Calculated properties

Within scalar-relativistic r2SCAN, an isolated pair of neutral Ba and Os atoms (lowest electronic state found, spin-unrestricted) is found to have a spin-squared expectation value ⟨S²⟩ at 0.4 Å of 2.01, a spin-squared expectation value ⟨S²⟩ at 0.45 Å of 2.00, a spin-squared expectation value ⟨S²⟩ at 0.5 Å of 2.01, a spin-squared expectation value ⟨S²⟩ at 0.6 Å of 2.02, a spin-squared expectation value ⟨S²⟩ at 0.7 Å of 2.01 and a spin-squared expectation value ⟨S²⟩ at 0.8 Å of 1.01.

Within scalar-relativistic r2SCAN, a pair of neutral Sc and Cu atoms in vacuum (lowest-energy spin-unrestricted solution found) is found to have a net number of unpaired electrons at 0.6 Å of 2, a net number of unpaired electrons at 0.7 Å of 2, a net number of unpaired electrons at 0.8 Å of 2, a net number of unpaired electrons at 0.9 Å of 2, a net number of unpaired electrons at 1 Å of 2 and a net number of unpaired electrons at 1.1 Å of 2.

Within ωB97M-V//r2SCAN+rVV10, H2S on hydroxylated wz-ZnO(10-10) (3.0 terminal OH, 3.0 bridging OH, 3.0 H2O per nm²) (associative (non-dissociative) adsorption at 0.75 nm⁻²) (remark: not checked against measurements; at best metastable, as a reacted form is lower in r2SCAN+rVV10) is found to have an E_slab+ads − E_slab − E_ads,free of -0.34 eV.

Within one-shot HSE06 on r2SCAN+rVV10 orbitals and geometries, a free-standing (010) slab of polar orthorhombic (Pca21) Hf0.5Zr0.5O2 with 6 cation layers (polar axis along c, alternating Hf and Zr planes, 1 H2O adsorbed per 27 Å² surface cell on each side) (remark: not checked against measurements) is found to have a relative energy (references: bulk monoclinic P21/c and free H2O, 0 K) of 282.6 meV per cation and an E_rel of the parent crystal (reference: bulk monoclinic P21/c) of 66.1 meV per cation.

gaseous SeCl(NHMe) (name: chloro(methylamido)selenium) was studied in ωB97M-V//ωB97X-D3(BJ) (remark: not checked against measurements), where its ionization energy without geometry relaxation equals 8.94 eV, its adiabatic ionization energy (AIE) equals 8.42 eV and its adiabatic electron affinity for forming the anion as weakly bound fragments equals 1.84 eV.

Within RPBE//rev-vdW-DF2, C2 adsorbed on the Si-terminated NiSi2(111) surface (remark: the same calculation in rev-vdW-DF2 missed its lab check) is found to have an E_form using CH4 gas and H2 gas as references of 5.03 eV.

Within r2SCAN+rVV10, one Ne atom in a-Si3N4 (static structure, most stable location in one simulation box, center-to-nearest-atom distance in undisturbed glass: 2.35 Å, shortest contact: Ne···N 2.45 Å) (remark: a learned potential made the glass) is found to have an ω_harm of the guest (highest mode, fixed host) of 290 cm^-1, a 2nd highest harmonic frequency of the guest (host atoms fixed) of 210 cm^-1 and a 3rd highest harmonic frequency of the guest (host atoms fixed) of 150 cm^-1.

Within r2SCAN+rVV10//rev-vdW-DF2, orthorhombic cobalt monophosphide (remark: not checked against measurements) is found to have a Δ_fH at T = 298 K, harmonic, referenced to Co(s) + black P of -0.539 eV per atom.